DFT results

Ca3Cl2Fe2O5 in #139 | r2SCAN+U+rVV10 | mean atoms-in-molecules (AIM) charge on Ca: 1.61 e | mean atoms-in-molecules (AIM) charge on Fe: 1.84 e | mean atoms-in-molecules (AIM) charge on O: -1.38 e | mean atoms-in-molecules (AIM) charge on Cl: -0.82 e
As2Se3 in #12 | r2SCAN+rVV10 shifted to the HSE06 gap | refractive index n (λ → ∞): 4.19 | optical permittivity ε_opt: 17.6 | refractive index at a wavelength of 589 nm: 4.95 | double refraction at long wavelengths: 0.832 | refractive-index anisotropy at 589 nm: 1.288 | direct-transition absorption onset at α = 1 × 10⁴ cm⁻¹: 1.14 eV [experiment: As2Se3 (amorphous): refractive index 2.78 (at 8000 nm); As2Se3 (phase not stated): electronic permittivity 8.8 (along c, 300 K)]
BiLa2 in #139 | r2SCAN+rVV10 | n(La 5d) per atom summed over filled states: 2.2 | centroid of the occupied La 5d PDOS (EF = 0): -1.50 eV | n(La 4f) per atom summed over filled states: 0.1 | centroid of the occupied La 4f PDOS (EF = 0): -1.28 eV | n(Bi 6s) per atom summed over filled states: 1.6 | centroid of the occupied Bi 6s PDOS (EF = 0): -10.89 eV
Cu6SrZn6 in #71 | DFT (r2SCAN) | interband imaginary permittivity ε″ at 0.5 eV: 128 | interband imaginary permittivity ε″ at 0.75 eV: 86 | interband imaginary permittivity ε″ at 1 eV: 59 | interband imaginary permittivity ε″ at 1.25 eV: 30 | interband imaginary permittivity ε″ at 1.5 eV: 18 | interband imaginary permittivity ε″ at 2 eV: 9.7
BrClHY in #160 | r2SCAN+rVV10 shifted to the HSE06 gap | direct-transition absorption onset at α = 1 × 10⁴ cm⁻¹: 5.00 eV | calculated energy difference ΔE (absorption onset minus band gap): 0.01 eV | direct-transition absorption onset at α = 10 × 10⁴ cm⁻¹: 5.12 eV | direct optical absorption coefficient α at λ = 589 nm: 0.00 per μm | ideal PCE at 0.5 μm absorber thickness (direct transitions only): 0.0 %
C6H4Cu2N4S2 in #14 | r2SCAN+rVV10 shifted to the HSE06 gap | refractive index n (λ → ∞): 2.05 | optical permittivity ε_opt: 4.19 | refractive index at a wavelength of 589 nm: 2.30 | double refraction at long wavelengths: 0.510 | refractive-index anisotropy at 589 nm: 0.388 | direct-transition absorption onset at α = 1 × 10⁴ cm⁻¹: 2.12 eV
KPbMnBr6 in P-31c | r2SCAN+U+rVV10 | me* in the ab plane: 1.2 m0 | electron effective mass me* along the c direction: 3.6 m0
GaPd5 in #65 | DFT (r2SCAN) | CIELAB lightness L*: 84 | a* value: 1 | yellowness (b*): 5 | C*ab: 6
Ca2In in #194 | DFT (r2SCAN) | worst-axis ρ0λ: 27.4 ×10⁻¹⁶ Ω m²
AlAuSr in #187 | DFT (r2SCAN) | N(EF) including spin-orbit coupling: 0.59 per eV per atom
Mg4TiN4 in P-1 | hybrid DFT (HSE06) | calculated smallest direct gap: 2.90 eV | calculated E_gap with SO coupling: 2.78 eV
Nb6PtW in #139 | DFT (r2SCAN) | worst-axis ρ0λ: 14.7 ×10⁻¹⁶ Ω m²